| compound | symmetry | measured | method | result |
|---|---|---|---|---|
| KIn(CN2)2 | R-3m | - | DFT (r2SCAN) | density 3.35 g/cm^3; energy relative to the most stable decomposition products 3 meV per atom; cohesive energy 4.92 eV/atom |
| TiTaC₂ | R-3m, no. 166 | - | DFT (r2SCAN) | density 9.86 g/cm^3; energy relative to the most stable decomposition products 10 meV per atom; cohesive energy 7.86 eV/atom; N(E_F) 0.28 per eV per atom |
| Si₂B₂O₇ | P6mm, no. 183 | - | DFT (r2SCAN) | density 1.33 g/cm^3; energy relative to the most stable decomposition products 33 meV per atom; cohesive energy 6.55 eV/atom |
| Rb3BiSe3 | P213 | - | r2SCAN+rVV10 | density 4.55 g/cm^3; energy relative to the most stable decomposition products -55 meV per atom; cohesive energy 3.00 eV/atom |
| CsThI₃ | Imm2, no. 44 | - | r2SCAN+rVV10 | density 5.51 g/cm^3; cohesive energy 3.64 eV/atom; N(E_F) 0.244 per eV per atom |
| HfZrBr₄F₂ | P2/m, no. 10 | - | r2SCAN+rVV10 | density 5.21 g/cm^3; energy relative to the most stable decomposition products 33 meV per atom; cohesive energy 4.85 eV/atom |
| MnP₂O₇ | C2, no. 5 | - | r2SCAN+U | density 3.60 g/cm^3 |
| MnVO₄ | P-42₁m, no. 113 | - | DFT (r2SCAN) | density 4.96 g/cm^3; cohesive energy 5.54 eV/atom |
| inverse trirutile Cr2WO6 | P42/mnm | density 6680 kg/m³ | r2SCAN+U+rVV10 | density 6.86 g/cm^3; energy relative to the most stable decomposition products -28 meV per atom |
| ThMnCo2Ni2 | Cmmm | - | DFT (r2SCAN) | density 9.96 g/cm^3; cohesive energy 4.83 eV/atom; N(E_F) 0.67 per eV per atom |
| MgMo2O7 | P42/m | - | DFT (PBE) | density 1.50 g/cm^3; energy relative to the most stable decomposition products 61 meV per atom; cohesive energy 5.73 eV/atom |
| UTeSe | P4/nmm, no. 129 | - | DFT (PBE) | density 9.38 g/cm^3; energy relative to the most stable decomposition products 133 meV per atom; cohesive energy 4.56 eV/atom; N(E_F) 1.59 per eV per atom |